DFT results

At the PBE level, GdBS3 in Pna21, #33 shows a density of 4.44 g/cm³, a ΔE vs. competing phases of 28 meV atom⁻¹ and an E_coh of 5.06 eV/atom. At the r²SCAN+rVV10 level, Ba2Cu2MgS4 in Fddd, #70 shows a density of 4.56 g/cm³, a ΔE vs. competing phases of 417 meV atom⁻¹ and an E_coh of 4.12 eV/atom. At the r2SCAN level, Cs2Fe2O3Se in R-3c, #167 shows a density of 4.59 g/cm³, a ΔE vs. competing phases of 10 meV atom⁻¹ and an E_coh of 4.29 eV/atom. At the r2SCAN level, OsBe4B in R3m, #160 shows a density of 7.97 g/cm³, an E_coh of 5.12 eV/atom and an electronic DOS g(EF) of 0.38 per eV per atom. At the r²SCAN+rVV10 level, fluorite-type nickel disilicide shows a density of 4.91 g/cm³, a ΔE vs. competing phases of -34 meV atom⁻¹, an E_coh of 5.21 eV/atom and an electronic DOS g(EF) of 0.27 per eV per atom. Experimentally, it has a density of 4.83 g/cm³ (cubic, 298 K). According to r2SCAN, NaCaC2N in Pm has a density of 2.48 g/cm³ and an E_coh of 5.05 eV/atom. According to r²SCAN+rVV10, SrBiO3 in I4/m, #87 has a density of 7.42 g/cm³, a ΔE vs. competing phases of 44 meV atom⁻¹ and an E_coh of 4.63 eV/atom. At the r2SCAN level, LiV3O6 in R3, #146 shows a density of 4.45 g/cm³, a ΔE vs. competing phases of 34 meV atom⁻¹, an E_coh of 5.87 eV/atom and an electronic DOS g(EF) of 0.47 per eV per atom. According to r2SCAN, LaLuS3 in Cmcm, #63 has a density of 5.76 g/cm³, a ΔE vs. competing phases of -10 meV atom⁻¹ and an E_coh of 5.87 eV/atom. According to LDA, HfSeS in P3m1, #156 has a density of 7.28 g/cm³. At the PBE level, MgAu6Ga2 in P-62m, #189 shows a density of 14.11 g/cm³, a ΔE vs. competing phases of 76 meV atom⁻¹, an E_coh of 2.99 eV/atom and an electronic DOS g(EF) of 0.22 per eV per atom. At the r2SCAN level, Na4Hg3Ga in R-3m, #166 shows a density of 7.00 g/cm³, a ΔE vs. competing phases of 38 meV atom⁻¹, an E_coh of 1.27 eV/atom and an electronic DOS g(EF) of 0.35 per eV per atom.